DFT results

Within DFT-r2SCAN, a Ga atom (neighbours O at 1.81, 1.83 and 1.83 Å; nearest metal Zn at 2.54 Å; 2.81 Å from the defect) with the most spin in its sphere at an O vacancy holding one H (charge 0; as H on metal; the missing O was bonded to 1 Ga and 2 Zn; nearest metals Zn at 1.9 Å, Ga at 1.9 Å, Zn at 2.2 Å, Ga at 2.8 Å and Zn at 2.9 Å) in amorphous-phase InGaZnO₄ (remark: not checked against measurements; a learned potential made the glass; the structure isn't a minimum in HSE06; this method's Ga and In couplings were 30 to 70% too small in two measured radicals; the isotropic part lacks core polarization; this form is never the stable one in HSE06) is found to have an isotropic ⁶⁹Ga hyperfine interaction A_iso of 865 MHz, a ⁶⁹Ga hyperfine tensor principal component with the smallest absolute value of 798 MHz, an intermediate-magnitude principal value of the ⁶⁹Ga hyperfine tensor of 800 MHz and a principal value of A(⁶⁹Ga) with the largest magnitude of 998 MHz.
Within HSE06 on r²SCAN geometries, a Ga atom (neighbours O at 1.83, 1.89 and 1.90 Å; H at 1.57 Å; nearest metal Ga at 3.00 Å; 1.57 Å from the defect) at an O vacancy holding one H (charge 0; as H on metal; the missing O was bonded to 3 Ga; nearest metals Ga at 1.7 Å, Ga at 2.2 Å, Ga at 2.4 Å, Ga at 3.1 Å and Zn at 3.5 Å) in amorphous Ga-Zn mixed oxide with a molar Ga-to-Zn ratio of 5:1 (remark: not checked against measurements; a learned potential made the glass; this method's Ga and In couplings were 30 to 70% too small in two measured radicals; the isotropic part lacks core polarization; this form is never the stable one in HSE06) is found to have an isotropic ⁶⁹Ga hyperfine interaction A_iso of -116 MHz, a ⁶⁹Ga hyperfine tensor principal component with the smallest absolute value of -97.0 MHz, an intermediate-magnitude principal value of the ⁶⁹Ga hyperfine tensor of -123 MHz and a principal value of A(⁶⁹Ga) with the largest magnitude of -128 MHz.
Within HSE06 on r²SCAN geometries, a Ga atom (neighbours O at 1.80, 1.83, 1.85 and 1.90 Å; nearest metal Ga at 2.78 Å; 4.29 Å from the defect) at an O vacancy (charge +1; the missing O was bonded to 2 Ga; nearest metals Ga at 1.9 Å, Ga at 2.9 Å, Ga at 3.1 Å, Ga at 3.4 Å and Ga at 3.5 Å) in amorphous-phase Ga₂O₃ (remark: not checked against measurements; a learned potential made the glass; this method's Ga and In couplings were 30 to 70% too small in two measured radicals; the isotropic part lacks core polarization; this form is never the stable one in HSE06) is found to have an isotropic ⁶⁹Ga hyperfine interaction A_iso of 25.5 MHz, a ⁶⁹Ga hyperfine tensor principal component with the smallest absolute value of 23.9 MHz, an intermediate-magnitude principal value of the ⁶⁹Ga hyperfine tensor of 24.6 MHz and a principal value of A(⁶⁹Ga) with the largest magnitude of 28.1 MHz.
A Ga atom (neighbours O at 1.83, 1.86, 1.88 and 1.92 Å; nearest metal Ga at 2.75 Å; 1.89 Å from the defect) at an O vacancy (charge +1; the missing O was bonded to 2 Ga and 1 Zn; nearest metals Ga at 1.7 Å, Ga at 1.9 Å, Zn at 2.6 Å, Zn at 2.8 Å and Ga at 3.3 Å) in amorphous Ga-Zn mixed oxide with a molar Ga-to-Zn ratio of 1:1 was studied in DFT-r2SCAN (remark: not checked against measurements; a learned potential made the glass; it may ionize in a larger cell; this method's Ga and In couplings were 30 to 70% too small in two measured radicals; the isotropic part lacks core polarization; this form is never the stable one in HSE06), where its isotropic ⁶⁹Ga hyperfine interaction A_iso equals 235 MHz, its ⁶⁹Ga hyperfine tensor principal component with the smallest absolute value equals 226 MHz, its intermediate-magnitude principal value of the ⁶⁹Ga hyperfine tensor equals 227 MHz and its principal value of A(⁶⁹Ga) with the largest magnitude equals 252 MHz.